Q: What does transition-state theory on rev-vdW-DF2//r2SCAN+rVV10 give for the reaction [C4H12NSi]* + RuCpEt(CO)2 → [C4H12NSi]Ru(C5H5)Et(CO)* + CO (RuCpEt(CO)2 = dicarbonyl(cyclopentadienyl)(ethyl)ruthenium) at a full inhibitor layer of bis(dimethylamino)dimethylsilane (bound by SiMe2(NMe2)2 + H* → SiC4H12N* + C2H7N; 0.7 per nm²) on methylated amorphous SiO2 (a model of SiOCH), with 2.8 Si-CH3 and 1.4 OH per nm² (1.45 nm² cell, gas at 10 Pa) (remark: not checked against measurements; from a constrained structure, not a true saddle; one patch of a glass that a learned potential made; the slab may have a lower form; with estimated vibrations)?
A: The log10 of the rate constant from the adsorbed state in s⁻¹ at 250 °C is -10.9.